DFT results

the gas-phase reaction Ga(OtBu) → Ga(OH) + Me2C=CH2 was studied in PBE0-D3(BJ) (remark: not checked against measurements), where its ΔH‡ (298 K), one step equals 248.0 kJ mol⁻¹ and its one-step activation entropy at 298 K and 1 bar equals 2 J/(mol K).
the gas-phase reaction Cu(NEtMe) → Cu(NHMe) + C2H4 was studied in CCSD(T)//PBE0-D3(BJ) (remark: not checked against measurements), where its ΔH‡ (298 K), one step equals 219.4 kJ mol⁻¹.
the gas-phase reaction La(NMe2)3 + H2O → La(NMe2)2(OH) + HNMe2 was studied in PBE0-D3(BJ)//ωB97M-V (remark: not checked against measurements; the saddle lies below the separated products; the reactants first form a complex; a lower saddle may have been missed; the barrier from the reactants' complex may be much higher), where its enthalpy of activation at 298 K (one step, relative to separated reactants) equals -77.0 kJ mol⁻¹.
Within r²SCAN+rVV10//PBE0-D3(BJ), the gas-phase reaction Al(N(CH3)2)2(iPr-amd) → Al(CH3CH(CH2)NC(CH3)NCH(CH3)CH3)(N(CH3)2) + HN(CH3)2 (iPr-amd: N,N'-diisopropylacetamidinate) (remark: the same calculation in ωB97M-V missed its lab check on main-group barriers; the saddle lies below the separated products) is found to have an enthalpy of activation at 298 K for a single step of 202.8 kJ mol⁻¹.